Calculated properties

formula & case & method & remark & result \\
\hline
adsorbed NO on clean AlN(10-10) & coverage 1.08 per nm², intact & r2SCAN+rVV10 & - & shortest bond from adsorbate O to surface Al 1.79 Å; shortest bond from adsorbate N to surface N 1.46 Å; largest change in N-O bond length on adsorption 0.235 Å \\
adsorbed W(CO)6 on clean NiAl(110) & coverage 1.08 per nm², intact & r2SCAN+rVV10 & at best metastable, as a reacted form is lower in r2SCAN+rVV10 & shortest bond from adsorbate O to surface Al 1.96 Å; shortest bond from adsorbate C to surface Ni 1.82 Å; largest change in W-C bond length on adsorption 0.150 Å; largest change in C-O bond length on adsorption 0.101 Å \\
H2O adspecies on the Al termination of Al3Ti(110) & - & rev-vdW-DF2 & - & shortest bond from adsorbate O to surface Al 2.08 Å; O-H bond length within the adsorbate 0.98 Å \\
O3 adsorbed on bare Al(111) & coverage 0.91 per nm², intact & r2SCAN+rVV10 & a lower site may have been missed; at best metastable, as a reacted form is lower in r2SCAN+rVV10 & shortest bond from adsorbate O to surface Al 1.83 Å; largest change in O-O bond length on adsorption 0.209 Å \\
H2O adspecies on the Al termination of Al3Ta(110) & - & rev-vdW-DF2 & - & shortest bond from adsorbate O to surface Al 2.07 Å; O-H bond length within the adsorbate 0.98 Å \\
OH adsorbed on Al-terminated θ-CuAl2(001) precovered with 13.7 O per nm² & 1.46 nm² cell & rev-vdW-DF2 & the surface itself rearranges; the layer rearranges into a lower form than its reference; the layer has a lower arrangement that the search missed; may include a further rebuilding of the surface & shortest bond from adsorbate O to surface Al 1.90 Å; O-H bond length within the adsorbate 0.97 Å \\
CO2 on the Al/Rh-terminated (110) surface of RhAl & - & rev-vdW-DF2 & - & shortest bond from adsorbate O to surface Al 1.93 Å; shortest bond from adsorbate C to surface Rh 2.04 Å; shortest bond from adsorbate C to surface Al 2.47 Å; O-C bond length within the adsorbate 1.30 Å \\
CH3OH on the Al/Co-terminated (110) surface of CoAl & - & rev-vdW-DF2 & - & shortest bond from adsorbate O to surface Al 2.06 Å; longest C-H bond length within the adsorbate 1.10 Å; C-O bond length within the adsorbate 1.46 Å; O-H bond length within the adsorbate 0.98 Å \\
atomic O adsorbed on bare RuAl(110) & coverage 1.00 per nm² & vdW-DF2 & - & shortest bond from adsorbate O to surface Al 1.80 Å \\
OH adsorbed on bare α-Al2O3(0001) & coverage 0.73 per nm², intact & r2SCAN+rVV10 & - & shortest bond from adsorbate O to surface Al 1.73 Å; largest change in O-H bond length on adsorption -0.015 Å \\